Calculated properties

## initially bare amorphous HfO2, after replacing 7.5 O per nm² by S, 1.20 nm² cell
r2SCAN+rVV10 results
remark: a rebuilt layer, which a real surface needn't reach; from a provisional projection; one patch of a glass that a learned potential made; the slab may be too thin
mean ICOHP of the intact Hf–O back bonds before modification, for surface Hf bonded to 1 S of the added atoms: -4.88 eV
ICOHP_avg,after of retained Hf–O back bonds for surface Hf coordinated by 1 added S: -4.85 eV